Computed values

AuGeSe3 (space group Pm, #6) by PET-MAD, harmonic, on a structure that the potential relaxed and DFT didn't => lowest Γ-point optical phonon frequency from a machine-learned potential (negative if imaginary) 11 cm-1, highest zone-centre mode wavenumber from an ML force field neglecting LO/TO splitting 314 cm-1, lowest phonon frequency at cell-doubling wavevectors from a machine-learning potential (negative if imaginary) 3 cm-1, MLIP minimum phonon frequency ω_min (negative if imaginary, otherwise 0) 0 cm-1, highest phonon frequency from a machine-learned interatomic potential 315 cm-1, average vibrational frequency calculated with a machine-learned force field 145 cm-1
Sr5As2S2 (space group Cmcm) by PET-MAD, harmonic, on a structure that the potential relaxed and DFT didn't => lowest Γ-point optical phonon frequency from a machine-learned potential (negative if imaginary) 23 cm-1, highest zone-centre mode wavenumber from an ML force field neglecting LO/TO splitting 238 cm-1, lowest phonon frequency at cell-doubling wavevectors from a machine-learning potential (negative if imaginary) 19 cm-1, MLIP minimum phonon frequency ω_min (negative if imaginary, otherwise 0) 0 cm-1, highest phonon frequency from a machine-learned interatomic potential 260 cm-1, average vibrational frequency calculated with a machine-learned force field 132 cm-1
CaSc2Ni (space group Pmc21) by PET-OMat, harmonic, on a structure that the potential relaxed and DFT didn't => lowest Γ-point optical phonon frequency from a machine-learned potential (negative if imaginary) 6 cm-1, highest zone-centre mode wavenumber from an ML force field neglecting LO/TO splitting 250 cm-1, lowest phonon frequency at cell-doubling wavevectors from a machine-learning potential (negative if imaginary) 2 cm-1, MLIP minimum phonon frequency ω_min (negative if imaginary, otherwise 0) 0 cm-1, highest phonon frequency from a machine-learned interatomic potential 259 cm-1, average vibrational frequency calculated with a machine-learned force field 146 cm-1
SrTiNb2N5 (space group Immm, #71) by PET-MAD, harmonic, on a structure that the potential relaxed and DFT didn't => lowest Γ-point optical phonon frequency from a machine-learned potential (negative if imaginary) 11 cm-1, highest zone-centre mode wavenumber from an ML force field neglecting LO/TO splitting 686 cm-1, lowest phonon frequency at cell-doubling wavevectors from a machine-learning potential (negative if imaginary) -83 cm-1, MLIP minimum phonon frequency ω_min (negative if imaginary, otherwise 0) -83 cm-1, highest phonon frequency from a machine-learned interatomic potential 723 cm-1
SrMg3In (space group P4/nmm, #129) by a learned potential, harmonic, on a structure that the potential relaxed and DFT didn't => lowest Γ-point optical phonon frequency from a machine-learned potential (negative if imaginary) 58 cm-1, highest zone-centre mode wavenumber from an ML force field neglecting LO/TO splitting 248 cm-1, lowest phonon frequency at cell-doubling wavevectors from a machine-learning potential (negative if imaginary) 33 cm-1, MLIP minimum phonon frequency ω_min (negative if imaginary, otherwise 0) 0 cm-1, highest phonon frequency from a machine-learned interatomic potential 260 cm-1, average vibrational frequency calculated with a machine-learned force field 142 cm-1
TaGa2Ge2 (space group Pmma, #51) by a learned potential, harmonic, on a structure that the potential relaxed and DFT didn't => lowest Γ-point optical phonon frequency from a machine-learned potential (negative if imaginary) 10 cm-1, highest zone-centre mode wavenumber from an ML force field neglecting LO/TO splitting 331 cm-1, lowest phonon frequency at cell-doubling wavevectors from a machine-learning potential (negative if imaginary) 4 cm-1, MLIP minimum phonon frequency ω_min (negative if imaginary, otherwise 0) 0 cm-1, highest phonon frequency from a machine-learned interatomic potential 331 cm-1, average vibrational frequency calculated with a machine-learned force field 167 cm-1
Ti4Si (space group C2/m, #12) by PET-OMat, harmonic, on a structure that the potential relaxed and DFT didn't => lowest Γ-point optical phonon frequency from a machine-learned potential (negative if imaginary) -41 cm-1, highest zone-centre mode wavenumber from an ML force field neglecting LO/TO splitting 434 cm-1, lowest phonon frequency at cell-doubling wavevectors from a machine-learning potential (negative if imaginary) -41 cm-1, MLIP minimum phonon frequency ω_min (negative if imaginary, otherwise 0) -41 cm-1, highest phonon frequency from a machine-learned interatomic potential 434 cm-1